formula; symmetry; case; method; result
Sr2ZrFeO6 (strontium zirconium iron oxide); Fm-3m, no. 225; -; DFT-r2SCAN; mass density 5.674 g/cc
Sc2Ti2O7 (scandium titanium oxide); C2/m, no. 12; -0.75% uniaxial strain along [100]; MACE-MPA-0 (machine-learned potential); "strain energy per atom 0.459 meV/atom; uniaxial tensile stress (negative in compression) -1.450 GPa"
Al3Ga2P3As2; R3m, no. 160; -0.75% biaxial strain in the (0001) plane; DFT-PBE; "lattice parameter along the a axis 3.929 Å; c-axis lattice parameter 48.66 Å; mass density 3.548 g/cc; average nearest-neighbor distance ⟨dNN⟩ 2.402 Å; minimum first-shell distance around Ga 2.387 Å; distance from gallium to the furthest atom in its first coordination sphere 2.483 Å"
ordered InAs0.75P0.25; P-43m, no. 215; +0.75% uniaxial strain along [001]; DFT-PBEsol; "strain energy per atom 0.186 meV/atom; uniaxial tensile stress (negative in compression) 0.334 GPa"
Ga2AlAs3 (gallium aluminum arsenide); P3m1, no. 156; +2% uniaxial strain along [11-20]; DFT-PBEsol; "lattice parameter along the a axis 4.024 Å; c-axis lattice parameter 9.812 Å; mass density 4.660 g/cc; average nearest-neighbor distance ⟨dNN⟩ 2.462 Å; minimum first-shell distance around Ga 2.462 Å; distance from gallium to the furthest atom in its first coordination sphere 2.482 Å"
ordered Sn0.75Si0.25O2; R-3, no. 148; -0.5% biaxial strain in the (0001) plane; DFT-PBE; computed minimum direct band gap 1.510 eV
Ca2LaTaO6; Pmm2; -; DFT-HSE06; computed band gap 3.62 eV
Zr2NS; R-3m, no. 166; -; PW91; computed band gap 0.00 eV
Li3AgCr2O6 (lithium silver chromium oxide); C2/m, no. 12; -; PBE+U; magnetization M 0.33 μB/atom
ordered Mo0.5W0.5Se3; P4mm, no. 99; -; DFT-PBE; "mass density 4.146 g/cc; average nearest-neighbor distance ⟨dNN⟩ 2.353 Å; lattice parameter along the a axis 6.689 Å; c-axis lattice parameter 6.745 Å; average distance from the Se site to the atoms in its nearest-neighbour shell 2.414 Å"
wurtzite gallium nitride; -; +1.2% biaxial strain in the (0001) plane; SevenNet-0 (machine-learned potential); minimum optical phonon frequency ω_min at the Γ point (imaginary modes negative) 136.0 cm⁻¹
In3PAsSb; Cm, no. 8; +3% uniaxial strain along [100], other dimensions held; DFT-PBEsol; computed band gap 0.00 eV